Simulation summary

According to Boltzmann equation in r2SCAN+rVV10, orthorhombic barium yttrium indium selenide Ba2YInSe5 (space group #36) has a share of the lattice thermal conductivity that is tunnelling between modes at 300 K by the Boltzmann equation in r2SCAN of 8.24 %, a ratio of the best direction's lattice thermal conductivity to the worst's at 300 K by the Boltzmann equation in r2SCAN of 2.96, a lattice thermal conductivity in its worst direction at 300 K by the Boltzmann equation in r2SCAN of 0.99 W/(m K), a mean width of the phonons, as a share of their frequency, at 300 K by the Boltzmann equation in r2SCAN of 1.46 %, a mean lattice thermal conductivity at 300 K by the Boltzmann equation in r2SCAN of 1.74 W/(m K) and a mean lattice thermal conductivity in r2SCAN with dispersion forces at 300 K in grains of 20 nm of 0.916 W/(m K).
According to r2SCAN, Ag3Hg (space group P63/mmc) has a phonon-limited resistivity at 300 K along the best direction in r2SCAN of 4.53 μΩ cm.
At the r2SCAN level, hexagonal intermetallic LuPtSn (space group #189) shows a volume of 20.8 Å³/atom.
At the rev-vdW-DF2 level, HfTe3 (space group P21/m) shows a density of 8.10 g/cm³, an energy above competing phases of -6 meV/atom and a states at Fermi level of 0.33 per eV per atom.
According to r2SCAN, the (102) surface of tetragonal magnesium indium tin nitride MgIn2SnN4 (space group #121) has an ionization potential of 5.02 eV.
At the r2SCAN+U level, monoclinic Mn1 Ni1 O7 P2 (space group #5) (remark: without scattering by spins) shows a lattice thermal conductivity along a at 300 K by the Boltzmann equation in r2SCAN+U of 1.98 W/(m K), a lattice thermal conductivity along b at 300 K by the Boltzmann equation in r2SCAN+U of 1.96 W/(m K), a lattice thermal conductivity along c at 300 K by the Boltzmann equation in r2SCAN+U of 2.45 W/(m K), a lattice thermal conductivity in its best direction at 300 K by the Boltzmann equation in r2SCAN+U of 2.52 W/(m K) and a mean lattice thermal conductivity with one isotope of each element at 300 K by the Boltzmann equation in r2SCAN+U of 2.15 W/(m K).
At the r2SCAN level, orthorhombic intermetallic Mn13Fe3 (space group #38) shows a formation energy of 0.04 eV/atom.
At the r2SCAN+U level, orthorhombic Ba2 Mn1 O24 Sr6 Ti7 (space group #35) shows a volume of 12.1 Å³/atom.
At the r2SCAN level, tetragonal intermetallic ZrPt6Ga (space group #123) shows a density of 17.70 g/cm³, an energy above competing phases of -2 meV/atom, a cohesive energy of 6.13 eV/atom and a states at Fermi level of 0.50 per eV per atom.
At the r2SCAN0 level, Rb3YF6 (space group I4/mmm) shows a calculated least direct gap of 8.22 eV, a density of 3.26 g/cm³ and an energy above competing phases of 112 meV/atom.
At the r2SCANh level, La3AgO6 (space group P2/m) shows a static dielectric constant of 18.2.
According to PBEsol, the (0001) surface of trigonal Bi1 Ga1 O6 Te1 (space group #149) has an ionization potential of 5.43 eV.
At the r2SCAN+rVV10 level, orthorhombic intermetallic La2Hg3Sn3 (space group #47) shows a volume of 26.3 Å³/atom.
At the r2SCAN+rVV10 level, PON (space group Cc) shows a volume of 12.2 Å³/atom.
At the r2SCAN+rVV10, for the best-conducting or the mean polarisation level, Ta8Tc (space group I4/mmm) (remark: above a zero of ε1 at 1.89 eV that is too damped to count) shows an energy of the lowest plasmon for the best-conducting or the mean polarisation of 22.38 eV.
At the anisotropic Eliashberg theory in r2SCAN level, orthorhombic MoP2 (molybdenum diphosphide) (space group #36) shows a superconducting temperature by anisotropic Eliashberg theory in r2SCAN, with any correction for spin-orbit coupling of 0.0 K.
At the HSE06+D3 level, tetragonal copper zinc aluminum telluride CuZn2AlTe4 (space group #121) shows a volume of 26.9 Å³/atom.
According to r2SCAN with independent particles and HSE06's gap, at long wavelengths, cubic Sc2O3 (space group Ia-3) (gap: HSE06, wavelength: 589, thickness: 500) has a long-wave refractive index by independent particles of 1.977 and a long-wave birefringence by independent particles of 0.000. Measurements on it find a refractive index of 1.994 (at 589 nm).
According to r2SCAN, La2Sc2O5 (space group Imma) (remark: only rough, in a semimetal) has a ratio of the second-greatest to the greatest of the three principal plasma energies of 0.97.
At the r2SCAN level, tetragonal B1 Cd2 Cu1 S4 (space group #82) (temperature: 300) shows a lattice thermal conductivity in its best direction at 300 K by the Boltzmann equation in r2SCAN of 4.35 W/(m K), a mean lattice thermal conductivity with one isotope of each element at 300 K by the Boltzmann equation in r2SCAN of 3.97 W/(m K), a share of the heat-carrying phonons' scattering that is by four-phonon collisions at 300 K by the Boltzmann equation in r2SCAN of 13.0 %, a free path beyond which half of the heat is carried at 300 K by the Boltzmann equation in r2SCAN of 94.8 nm, a lattice thermal conductivity along a at 300 K by the Boltzmann equation in r2SCAN of 4.35 W/(m K) and a lattice thermal conductivity along b at 300 K by the Boltzmann equation in r2SCAN of 4.35 W/(m K).
At the r2SCAN+rVV10 level, rhombohedral Ca1 Ge1 Te2 (space group #166) shows a share of the positive part of the expansion at 300 K that modes with a negative Grüneisen parameter cancel, by r2SCAN of 0.00 %, a lowest thermal expansion in any direction at 300 K by r2SCAN of 9.9 10⁻⁶/K, a highest thermal expansion in any direction at 300 K by r2SCAN of 31.3 10⁻⁶/K and a thermal expansion along the least expanding axis at 300 K by r2SCAN with dispersion forces of 9.9 10⁻⁶/K.
At the r2SCAN level, monoclinic intermetallic Dy2Hg3 (space group #11) (remark: 4f moments left out) shows a magnetic moment of 0.00 μB/atom.
At the r2SCAN level, orthorhombic ordered V5Ge1.5Si1.5 (space group #42) shows a volume of 13.3 Å³/atom.
At the AMSET without the carriers' screening of phonons (r2SCAN's bands fitted to HSE06's, with spin-orbit coupling) level, monoclinic hafnium zirconium nitride Hf2ZrN4 (space group #12) (temperature: 600, bands: hse06, carriers: electrons, doping: 19) shows a mobility of electrons at 600 K by AMSET of 21 cm²/(V s), a mobility of electrons at 600 K by AMSET along the second-best axis of 14 cm²/(V s), a share of polar phonons in the pure crystal's scattering of electrons at 600 K of 93 %, a rate at which polar phonons scatter electrons in the pure crystal at 600 K of 118.3 per ps, a mobility with 10¹⁹ electrons per cm³ at 600 K by AMSET of 19 cm²/(V s) and a conductivity with 10¹⁹ electrons per cm³ at 600 K by AMSET of 31 S/cm.
At the Boltzmann equation in r2SCAN level, monoclinic lanthanum gallium telluride LaGaTe2 (space group #11) shows a mean width of the phonons, as a share of their frequency, at 300 K by the Boltzmann equation in r2SCAN of 11.50 %.
At the phonons at Γ and the response to a field (r2SCAN+rVV10) level, triclinic As2 O1 S2 (space group #2) shows a static permittivity, as AMSET was given it of 20.3 and a polar phonon's effective energy of 33 meV.
At the ensemble Monte Carlo (on r2SCAN's valleys corrected by HSE06) level, rhombohedral SnS2 (tin disulfide) (space group #166) shows a maximum drift velocity of electrons of 0.859 10⁷ cm/s, a field at which electrons reach 90% of their maximum velocity of 270 kV/cm, an electron mobility along the field by Monte Carlo of 51 cm²/(V s), a mean energy of electrons at 100 kV/cm of 0.047 eV, a mean velocity of electrons over their first 50 nm at 100 kV/cm of 0.41 10⁷ cm/s and a drift velocity of electrons at 100 kV/cm of 0.42 10⁷ cm/s.
According to r2SCAN, orthorhombic manganese vanadium oxide Mn2VO5 (space group #62) has a formation energy of -2.28 eV/atom.
At the r2SCAN level, the (102) surface of Mg2CdZnSe4 (space group I-42m) shows an ionization potential of 6.23 eV.
According to PBEsol, tetragonal Bi1 O8 P2 Sc1 (space group #119) (temperature: 300, grain: 20) has a lattice thermal conductivity along c at 300 K by the Boltzmann equation in PBEsol of 3.97 W/(m K).
At the HSEsol level, tetragonal calcium palladium hydride Ca2PdH4 (space group #139) shows a volume of 12.1 Å³/atom.
According to r2SCAN, InSn2Te3 (space group P-3m1) has a density of 6.46 g/cm³, an energy above competing phases of 44 meV/atom, a cohesive energy of 2.91 eV/atom and a states at Fermi level of 0.36 per eV per atom.